At the PBE0 level, a V_Se× center in Pb3SnS2Se2 (Cmmm) (32-atom supercell) (remark: doubtful: the step to a band edge, which was taken from another method's bands, may not hold here) shows a calculated occupied-unoccupied gap of 0.000 eV.
At the r2SCAN+rVV10 level, SnGe4Si (Cm) (remark: doubtful: it includes the strain energy of another functional's geometry) shows an E_f of 0.05 eV per atom.
According to DFT (PBEsol), a (110) slab of L10 FeNi (5.2 Å slab) has a mean NN distance of 2.439 Å, a vertical distance between the film's topmost and bottommost nuclei of 3.455 Å and a shortest interatomic distance d_min of 2.428 Å.
According to DFT-LDA, a sheet of Pb2GeBr6 (P-31m) (1 layer) (remark: doubtful: it includes the strain energy of another functional's geometry) has an E_f of -1.00 eV per atom.
According to GAM, a Pt_B center (site 2 of 4) in B3Si (Imma) (on 1 of 24 sublattice sites) (remark: doubtful: it includes the strain energy of another functional's geometry) has a substitution energy of 4.11 eV.
According to r2SCAN+SOC, the (010) surface of Hf2Ti3Ge4 (P21/c) (6.8 Å film) has an electronic density of states near the Fermi level (within about 0.2 eV) of 0.838 states/eV per atom.
At the DFT (r2SCAN) level, a Te_S× center (site 6 of 7) in Mo2V2S7Te (P3m1) (36-atom supercell) shows a near-EF spin polarization of -36.28 %, a total magnetization of the cell of 5.567 μ_B and a highest spin moment of any atom of 0.970 μ_B.
At the DFT (PBEsol) level, a neutral Cr vacancy (site 1 of 2) in CrIr2Rh (Amm2) (32-atom cell, from the pure elements) shows an energy of formation of 2.47 eV.
According to DFT-LDA, a P_Ga× center in GaAl3PAs3 (P3m1) (32-atom supercell, referenced to the pure elements) (remark: doubtful: it includes the strain energy of another functional's geometry) has an energy of formation of 2.16 eV.
At the rMS-RPBEl level, the (010) surface of Pt7Cu4 (P-1) (9.2 Å film) shows an electronic density of states near the Fermi level (within about 0.2 eV) of 1.015 states/eV per atom.
According to hybrid DFT (HSE06), a Sb_Ti center in Ti2InN (P63/mmc) (on 1 of 16 sublattice sites) has an electronic density of states near the Fermi level (within about 0.4 eV) of 0.389 states/eV per atom.
At the v2-sregTM level, Pt2GeSi2 (P21/m) shows a calculated E_gap of 0.00 eV.